We ran DD-RSH-CAM on Si on Mo's site in 3R-MoS2 (R3m) and found that its highest stable charge is 0.00 e and its lowest stable charge is -2 e. When a free pair of neutral sodium and vanadium atoms (lowest state found, E(AB) − E(A) − E(B)) is calculated with scalar-relativistic ωB97M-V (remark: not checked against measurements), the interaction energy (0.45 Å apart) is 765.3 eV, the interaction energy (0.5 Å apart) is 553.3 eV, the interaction energy (0.6 Å apart) is 310.2 eV, the interaction energy (0.7 Å apart) is 190.5 eV, the interaction energy (0.8 Å apart) is 126.0 eV and the interaction energy (0.9 Å apart) is 86.14 eV. When the elementary step Si₂H₆* → SiH₃SiH₂* + H* on the Si-terminated (210) surface of TiSi (cell with b < c < a) is calculated with r2SCAN+rVV10//rev-vdW-DF2 (remark: the same calculation in rev-vdW-DF2 missed its lab check; the barrier may be far too high, as the path may not begin at the reactant's lowest pose), the energy of the transition state relative to the gas-phase reactant is -1.40 eV. When the reaction MoCl5 → MoCl4* + Cl* at a full inhibitor layer of butanethiol (bound by BuSH + OH* → C4H9S* + H2O; 4.1 per nm²), less one molecule per cell, on amorphous MoO₃ surface bearing 4.1 OH groups per square nanometer, a model of the native oxide on Mo metal (1.46 nm² periodic slab, gas held at 10 Pa) is calculated with transition-state theory on r2SCAN+rVV10 (remark: not checked against measurements; a product has no bond to the surface, and might desorb; a structure isn't fully relaxed; a surface atom is drawn up, over an unknown barrier; from a constrained structure, not a true saddle; may be too low, as electrons probably enter the slab's coarsely sampled conduction band; one patch of a glass that a learned potential made; the product can fall back, so it assumes a further step that takes 1 s; with estimated vibrations), the log10 of the net rate per site in s⁻¹, ignoring competing reactions (250 °C) is -1.4, the log10 of the net rate per site in s⁻¹, ignoring competing reactions (400 °C) is -3.4 and the log10 of the net rate per site in s⁻¹, ignoring competing reactions (550 °C) is -5.3. We ran r2SCAN+rVV10//rev-vdW-DF2 on the reaction NH3* + Cl* → NH2* + HCl* on Cu(111) (remark: not checked against measurements) and found that its reaction energy (each species adsorbed separately) is 1.87 eV. We ran rev-vdW-DF2 with HSE06 band edges on interstitial Mg in 2H-WS2 (P63/mmc) (with the pure elements as reservoirs) (remark: a lower state may be missing; not checked against measurements) and found that its formation energy with Fermi level in mid gap is 0.59 eV and its most stable charge with Fermi level in mid gap is 2 e. We ran B2GP-PLYP-D3(BJ)//ωB97X-D3(BJ) on the gas-phase dissociative ionization e⁻ + ZnEt(NEt2) → ZnEt⁺ + NEt2 + 2 e⁻ (remark: not checked against measurements) and found that its thermochemical threshold energy at 0 K is 9.97 eV. When the gas-phase dissociative electron attachment e⁻ + NiMe2 → NiMe⁻ + CH3 is calculated with r2SCAN-D4//ωB97X-D3(BJ) (remark: not checked against measurements; a ground state's spin is unsure), the thermochemical threshold energy at 0 K is 1.34 eV. When Mn adatom on a free-standing 1H-WS₂ monolayer with a V_S2 column vacancy (top and bottom S of the same column missing) is calculated with rev-vdW-DF2 on r2SCAN+rVV10 geometries (remark: the same calculation in r2SCAN+rVV10 missed its lab check), the binding energy (at its deepest site, against the free atom, positive if bound) is 2.87 eV, the energy relative to the free atom (at the transition state for passing through) is 0.53 eV, the energy relative to an adatom on the pristine sheet (at its deepest site) is -2.43 eV and the energy relative to an adatom on the pristine sheet (at the transition state for passing through) is 0.97 eV. When indium-doped wurtzite GaN (33.3% of cation sites) (Ga₃₂In₁₆N₄₈ SQS (one configuration), (0001) film strained biaxially by +2%, homogeneous +P to -P or reverse switching through the layered hexagonal structure) is calculated with r2SCAN+rVV10, the mean travel of the anions relative to the cations is 1.231 Å and the effective charge of an anion over its travel is -3.04 e. We ran ωB97M-V with measured sublimation enthalpies on the reaction Ir(MeCp)(chd)(g) + 63/4 O2(g) → Ir(s) + 12 CO2(g) + 15/2 H2O(g) (chd: 1,3-cyclohexadiene) (remark: this method missed its lab check) and found that its reaction enthalpy at 298 K is -68.44 eV. We ran B2GP-PLYP-D3(BJ)//ωB97X-D3(BJ) on the gas-phase dissociative electron attachment e⁻ + GeH2(NMe3) → GeH(NMe3)⁻ (as loosely held pieces) + H (remark: not checked against measurements) and found that its thermochemical threshold energy at 0 K is 2.85 eV. When Ni_4 on the (101) face of α-cristobalite SiO₂, single silanol number 4.9 OH/nm² (best structure from the search, no reaction with the substrate) is calculated with GGA-PBEsol (remark: the same calculation in r2SCAN+rVV10 missed its lab check; may include a change of the surface itself; rests on an intact structure that is metastable against reacting with the surface; a cluster changed between flat and heaped in this method; the flat form isn't level), the binding energy per atom against isolated adatoms (positive if bound) is 0.95 eV, the energy to detach one atom as an isolated adatom is 1.75 eV, the energy per atom relative to the bulk metal is 2.48 eV, the binding energy per atom against free atoms (positive if bound) is 2.98 eV and the energy to split into adsorbed clusters of 2 and 2 atoms is 2.82 eV. We ran HSE on S on Si's site in 4H-SiC (P63mc) (in its lowest form at each charge) (remark: the same atoms are lower as another defect; it may have changed its form; a charge isn't stable at this strain; not checked against measurements) and found that its transition level above the valence band top at -2% biaxial strain in the (001) plane (+1/0) is 2.141 eV. When Rh(111) with a quarter monolayer of N is calculated with RPBE (remark: the added element's arrangement is assumed), the work function is 5.42 eV. When the initial uptake of tricarbonyl(trimethylenemethane)ruthenium after the inhibitor trimethoxy(propyl)silane (100 Pa; a layer with a one-molecule gap in each cell wherever it stays) on bare ruthenium(0001) versus amorphous SiO₂, OH coverage 4.1 nm⁻² (precursor pressure at the surface 10 Pa) is calculated with transition-state theory on r2SCAN+rVV10 (no better than guessing on published processes) (remark: this method missed its lab check on sticking probabilities; first steps on ideal surfaces, not a film's selectivity; one patch of a glass that a learned potential made; the limits are for a further step that takes 1 s or no time; the reference surface relaxed to a lower form; the slab has a lower form; this approach missed its lab check on selectivity; uptake on Ru(0001) may be too high), the lower limit of log10 of the uptake rate on Ru(0001) over that on SiO2 (250 °C) is 7.3, the lower limit of log10 of the uptake rate on Ru(0001) over that on SiO2 (350 °C) is 7.0, the upper limit of log10 of the uptake rate on Ru(0001) over that on SiO2 (250 °C) is 8.8 and the upper limit of log10 of the uptake rate on Ru(0001) over that on SiO2 (350 °C) is 10.3. We ran r2SCAN+rVV10 on an Al atom (in CH3Al; bonded to C, and to 3 O of the surface) of reacted AlHMe2 (split into CH3Al (on O), H (on Al) and CH3 (on Al)) on bare α-Al2O3(0001) (coverage 0.73 per nm²) (remark: other products may be lower) and found that its bond length Al-C is 1.92 Å, its shortest bond length Al-O (to the surface) is 1.81 Å, its longest bond length Al-O (to the surface) is 1.86 Å and its height above the adsorbate-free surface's top heavy atom is 1.0 Å. When SiH₂Br₂/Mo₃Si(110) (Si-terminated) is calculated with detailed balance with unit sticking on optB88-vdW//rev-vdW-DF2 (remark: the same calculation in rev-vdW-DF2 missed its lab check on binding energies; some starts fell apart, so it may be short-lived), the log10 of the desorption rate constant in s⁻¹ (200 °C) is 0.9, the log10 of the desorption rate constant in s⁻¹ (300 °C) is 3.7 and the log10 of the desorption rate constant in s⁻¹ (400 °C) is 5.7. We ran scalar-relativistic CCSD(T) on an isolated pair of neutral K and Ga atoms (lowest electronic state found, head-on collision, by centre-of-mass energy) (remark: not checked against measurements) and found that its distance of closest approach (at 1000 eV) is 0.519 Å and its distance of closest approach (at 3000 eV) is 0.347 Å. When the band of the bend of SiH bonded to Ge and two Si (mixed with the bend of SiH bonded to two Ge and Si; 2 modes per cell) on H-passivated Si₀.₅Ge₀.₅(100)-2×1 surface with one H atom per dimer atom (cell area 1.2 nm²) is calculated with r2SCAN+rVV10 (remark: not checked against measurements; this method's intensities are noisy on Si and Ge, and weak ones by twofold or more; one random arrangement of the alloy), the infrared intensity (per cell, field normal to the surface) is 0.0 km/mol. We ran PBEsol + Boltzmann transport with a constant mean free path on intermetallic PdBi (P6₃/mmc) (r²SCAN geometry) (remark: the same calculation in r2SCAN missed its lab check) and found that its ordinary weak-field Hall coefficient at 295 K (negative if electron-like) (field along a) is -0.918 ×10⁻¹⁰ m³/C, its ordinary weak-field Hall coefficient at 295 K (negative if electron-like) (field along c) is -1.76 ×10⁻¹⁰ m³/C and its ordinary weak-field Hall coefficient at 295 K (negative if electron-like) (averaged over directions) is -1.20 ×10⁻¹⁰ m³/C. We ran rev-vdW-DF2 on Si(OEt)4 adsorbed on Ru(0001), with a quarter layer of O in hcp hollows (2×2) (intact molecule, surface coverage 0.99 nm^-2) (remark: not checked against measurements) and found that its adsorption energy (negative if bound) is -1.21 eV. We ran PBE0-D3(BJ) on the gas-phase reaction ZnMe(StBu) → ZnMe(SH) + Me2C=CH2 and found that its magnitude of the transition state's imaginary frequency is 1033 cm-1, its C-H distance in the transition state (breaking bond) is 1.208 Å, its S-C distance in the transition state (breaking bond) is 2.846 Å and its S-H distance in the transition state (forming bond) is 1.934 Å. When a substitutional Re impurity at the Hf site in monoclinic HfO₂ (net magnetization 3 μB (q = -2), 2 μB (q = -3), metastable geometry for q = -3) is calculated with r²SCAN (remark: one charge is never the lowest (negative U); the spin is unsure; one charge would lose its carrier to a band; the host also self-traps holes; such energies were too low in their lab check), the vertical emission energy if radiative (hole capture at charge -3) is 3.73 eV.